Q: What does PBEsol give for P_Cu at the Al-terminated θ-CuAl₂(001)/N-terminated WC-type TaN(0001) coincidence interface (one solute atom per 1.08 nm², matched at 3:15 surface cells, rotated by 15°, TaN strained by 0.1% and -3.7%) (remark: the same calculation in r2SCAN missed its lab check; an idealized interface, with no sites tried inside the TaN; the conductor would break within itself first; the fracture surfaces are metastable)?
A: The ΔW_sep per solute atom (Rice-Wang), solute on the CuAl₂ fracture surface, negative for embrittlement is -0.89 eV.

Q: What does ωB97M(2) with measured sublimation enthalpies and rev-vdW-DF2's formation energy of the solid give for the reaction Co(iPr-dad)2(g) + SiH4(g) → CoSi(s) + iPr-dad(g) + CH3CH(CH3)NCCHNC(CH3)CH3(g) + 3 H2(g) (iPr-dad: 1,4-diisopropyl-1,4-diazabutadiene) (remark: the same calculation in ωB97M-V missed its lab check)?
A: The enthalpy of reaction at 298 K is 0.87 eV.